Calculated properties

Ni2Sn (P63/mmc), (10-10) surface, 11.0 Å film by r2SCAN → density of states within about 0.2 eV of the Fermi level 0.691 states/eV per atom
Mg4AgCu (I422) by HISS → density of states within about 0.2 eV of the Fermi level 0.271 states/eV per atom
(010) Mn3Ga2Al surface (Cmmm, No. 65), thickness t = 11.4 Å by LDA → density of states within about 0.2 eV of the Fermi level 0.730 states/eV per atom, spin polarisation near the Fermi level -6.13 %, largest spin moment on one atom 3.442 μB
(0001) Ag3Te surface (P63/mmc, No. 194), thickness t = 9.5 Å by HISS → density of states within about 0.2 eV of the Fermi level 0.225 states/eV per atom
VCo3Ni4 (I4/mmm, No. 139) by PBEsol → density of states within about 0.2 eV of the Fermi level 1.142 states/eV per atom, spin polarisation near the Fermi level -43.89 %, shear modulus (Hill average) 119.6 GPa, Young's modulus (Hill average) 307.6 GPa, elastic constant C11 339.1 GPa, elastic constant C12 204.3 GPa
(100) BaCu2Sb2 surface (P4/nmm, No. 129), thickness t = 9.3 Å by PBEsol → density of states within about 0.2 eV of the Fermi level 0.428 states/eV per atom
Y3InS (Cmcm), (100) surface, 7.8 Å film by PBEsol → density of states within about 0.2 eV of the Fermi level 0.844 states/eV per atom
(100) Y3PSb2 surface (I4/mmm, No. 139), thickness t = 10.5 Å by WC (remark: doubtful) → density of states within about 0.2 eV of the Fermi level 0.323 states/eV per atom